* amorphous HfO2 with 6.7 OH per nm², reaction O-H* + Ge2H6 → O-GeH3* + GeH4, 1.19 nm² cell, gas at 10 Pa: transition-state theory on HSE06-D3(BJ)//r2SCAN+rVV10 (remark: r2SCAN+rVV10 missed its lab check on sticking probabilities; a higher saddle may lie on the way; an approximate top, which may be no true saddle; one patch of a glass that a learned potential made) common logarithm of the net per-site reaction rate in s⁻¹ at 150 °C, competition from other reactions ignored -3.9, common logarithm of the net per-site reaction rate in s⁻¹ at 250 °C, competition from other reactions ignored -3.2, common logarithm of the net per-site reaction rate in s⁻¹ at 350 °C, competition from other reactions ignored -2.8, common logarithm of the net per-site reaction rate in s⁻¹ at 450 °C, competition from other reactions ignored -2.4